Calculated properties

With DFT (r2SCAN), we obtain for interstitial O in amorphous In-Ga-Zn oxide (In:Ga:Zn = 2:1:1) (at a site where it rests at charge 0 as a peroxide ion, with O bonded to Zn at 2.09 Å, Zn at 2.13 Å, In at 2.36 Å, and O bonded to Ga at 1.95 Å, Zn at 2.08 Å, In at 2.36 Å) (remark: a learned potential made the glass; not checked against measurements, and a related check on crystals missed; a single hole may be bound too weakly; one site in one model; includes a lasting rearrangement of the glass) an effective U parameter (correlation energy) of -0.33 eV.
With r2SCAN+rVV10, we obtain for the reaction N-AlMe(OiPr)* + NH3 + NH3 → N-Al(NH2)(OiPr)* + CH4 + NH3 (co-reactant's ligand exchange; following N-H* + AlMe2(OiPr) → N-AlMe(OiPr)* + CH4; the grafted Al is bonded to one N and one NH2 of the surface) on NH2/H-terminated AlN(10-10), with one NH2 per surface Al and one H per surface N (lateral cell area of 0.93 nm²) an Al-N bond length of the newly formed bond in the product of 1.80 Å.
With HSE06 on r2SCAN geometries, we obtain for an O atom (bonded to 2 In and 2 Zn; 3.65 Å from the defect) at an O vacancy (charge +2; the missing O was bonded to 1 In, 1 Ga and 1 Zn; nearest metals Zn at 2.1 Å, Ga at 2.7 Å, In at 2.9 Å, Zn at 3.4 Å and Ga at 3.5 Å) in a-In–Ga–Zn–O with cation ratio In:Ga:Zn = 1:2:1 (remark: such values missed their lab check; a learned potential made the glass; includes a lasting rearrangement of the glass) a ¹⁷O quadrupolar coupling constant C_Q of 1.37 MHz.
With CCSD(T)//ωB97X-D3(BJ), we obtain for the gas-phase dissociation AsH2(tBu) → AsH2 + tBu (remark: not checked against measurements) a bond dissociation energy D_0 of 2.44 eV.
With transition-state theory on CCSD(T)//PBE0-D3(BJ), we obtain for the gas-phase reaction Ru(EtCp)2 + H2O → Ru(EtCp)(OH) + EtCpH (remark: not checked against measurements; the saddle lies below the separated products; the barrier from the reactants' complex may be much higher) a log10(k′/s⁻¹), with k′ the pseudo-first-order rate constant at 100 Pa co-reactant and 200 °C of -21.0, a log10(k′/s⁻¹), with k′ the pseudo-first-order rate constant at 100 Pa co-reactant and 300 °C of -16.6 and a log10(k′/s⁻¹), with k′ the pseudo-first-order rate constant at 100 Pa co-reactant and 400 °C of -13.7.
Calculations on bulk ZnO (P63mc) in which zirconium occupies 2.78% of the zinc positions (impurity density 1.2×10²¹ cm⁻³) (non-SOC calculation, ordered array of neutral impurities, host at its undoped r2SCAN lattice constants) with DFT (r2SCAN) (remark: not checked against measurements) yield an EF − EC (undoped host with the same number of electrons in jellium) of 1.691 eV.
Calculations on a Pca2_1 ZrO2 (011) slab in vacuum (6 cation layers) (polar direction c, 38 Å² surface cell with 1 F⁻ attached to the positive face and 1 O exchanged for F on the negative face) with HSE06 on r2SCAN+rVV10 geometries (remark: not checked against measurements) yield an E_surf (mean of both faces, relative to the crystal and free HF and H2O at 0 K) of 0.82 J/m2, an energy measured from bulk monoclinic (P21/c) and reservoirs of free HF and H2O at 0 K of 384.9 meV per cation, an E(parent bulk) − E(monoclinic P21/c bulk) of 62.7 meV per cation and a vacuum level on the side the polarization points toward minus that on the opposite side of 2.01 eV.
With r2SCAN+rVV10//rev-vdW-DF2, we obtain for the reaction cyclo[C(C)CCHCHCH]* → CCHCHCHCC* on Rh(211) (remark: the same calculation in rev-vdW-DF2 missed its lab check; the slab's lower magnetic state isn't used) an activation barrier relative to the adsorbed reactant of 0.74 eV.
With DFT (r2SCAN), we obtain for the Cl-containing symmetric tilt CSL boundary Σ13 (320)[001] in fcc-Cu (1.45 at/nm² of solute) (remark: this method missed its lab check) a most negative segregation energy among the sites, from the most stable site in bulk Cu (negative = attractive) of -1.00 eV.
Calculations on the gas-phase dissociative electron attachment e⁻ + Nb(NMe2) → Nb⁻ + NMe2 with r2SCAN-D4//ωB97X-D3(BJ) (remark: not checked against measurements; an atom's spin-orbit lowering may be too small) yield a thermochemical threshold Eth(0 K) of 2.87 eV.
Calculations on bis(ethylcyclopentadienyl)ruthenium adsorbed on a full inhibitor layer of butylphosphonic acid (bound by BuPO3H2 + OH* → PC4H10O3* + H2O; 1.4 per nm²), less one molecule per cell, on amorphous WO3 with 4.1 × 10¹⁴ OH/cm² (model of W native oxide) (slab cell with a surface area of 1.46 nm²) with r2SCAN+rVV10 (remark: one patch of a glass that a learned potential made) yield a closest Ru···H contact, Ru of the molecule to H of the surface of 2.47 Å, a h(Ru) of the precursor above the uppermost heavy atom of the unperturbed layer of -0.8 Å and a net QTAIM (Bader) charge of the adsorbed species of 0.15 e.
With hybrid DFT (HSE06), we obtain for Cr on the Zn site in ZnInGaO4 (space group R3m) a closest chromium–oxygen distance, charge state +3 of 1.67 Å, a displacement of Cr from the lattice site in charge state +3 of 0.02 Å, a closest chromium–oxygen distance, charge state +2 of 1.79 Å, a displacement of Cr from the lattice site in charge state +2 of 0.15 Å, a closest chromium–oxygen distance, charge state +1 of 1.91 Å and a displacement of Cr from the lattice site in charge state +1 of 0.19 Å.